Calculated properties

1. hydroxylated m-HfO2(001) (7.6 bridging OH nm⁻²), etch step *Hf + *OH + HF(g) + HF(g) → *Hf-F + HF(g) + H2O(g) (HF turning OH into H2O, with a second HF as the proton's relay), surface unit cell of 1.06 nm²: r2SCAN+rVV10 (remark: not checked against measurements; a better way to the gas may need less) total desorption energy of both volatile products 2.05 eV